{"formula": "AgRh8W3", "sg": "P1", "case": "closely spaced impurity pair", "xc": "rev-vdW-DF2", "DOS within ~0.4 eV of EF [states/eV per atom]": 0.712}
{"formula": "C2Nb4PSn", "sg": "P-6m2", "case": "aluminum atom occupying a tin lattice site, 1 in every 4 substituted", "xc": "r2SCAN+SOC", "DOS within ~0.4 eV of EF [states/eV per atom]": 0.410}
{"formula": "AuBa2Ge3Pd4", "sg": "P-4m2", "case": "neutral palladium-on-germanium antisite defect (4-fold site), supercell size: 30 atoms", "xc": "HSE", "DOS within ~0.4 eV of EF [states/eV per atom]": 0.392}
{"formula": "TiAl3", "sg": "I4/mmm", "case": "Hf substituting for Ti (site 1 of 2), 25% Hf", "xc": "GGA-PBEsol", "DOS within ~0.4 eV of EF [states/eV per atom]": 0.369}
{"formula": "AlGa2Hf3NiRu2", "sg": "Amm2", "xc": "r²SCAN", "DOS within ~0.4 eV of EF [states/eV per atom]": 0.522}
{"formula": "Fe2Hf3Ni", "sg": "P4/mmm", "case": "palladium atom occupying a nickel lattice site, 1 in every 4 substituted", "xc": "r2SCAN+rVV10", "DOS within ~0.4 eV of EF [states/eV per atom]": 0.685}
{"formula": "AgTiZr", "sg": "Cm", "xc": "vdW-DF-C09", "DOS within ~0.4 eV of EF [states/eV per atom]": 0.886}
{"formula": "GaLaPd4", "sg": "Cmmm", "case": "tin atom occupying a gallium lattice site, doped with 12.5% tin", "xc": "GGA-PBEsol", "DOS within ~0.4 eV of EF [states/eV per atom]": 0.376}
{"formula": "Co5RuTa2", "sg": "Cmmm", "xc": "OFR2", "DOS within ~0.4 eV of EF [states/eV per atom]": 1.036}
{"formula": "AgMnSe2", "sg": "P-3m1", "case": "neutral manganese-on-silver antisite defect, supercell size: 36 atoms", "xc": "GGA-PBEsol", "DOS within ~0.4 eV of EF [states/eV per atom]": 0.529, "spin polarization ratio near the Fermi energy [%]": 30.29, "total magnetization of the cell [μB]": 41.22, "largest single-site spin moment (m_max) [μB]": 4.271}
{"formula": "Hf4SSe4Te3", "sg": "P1", "case": "neutral Se vacancy (site 2 of 4), 24-atom cell", "xc": "HSEsol", "DOS within ~0.4 eV of EF [states/eV per atom]": 0.234}
{"formula": "IrNiSe4", "sg": "C2/m", "case": "neutral iridium vacancy defect, supercell size: 36 atoms", "xc": "r2SCAN+D3(BJ)", "DOS within ~0.4 eV of EF [states/eV per atom]": 0.413}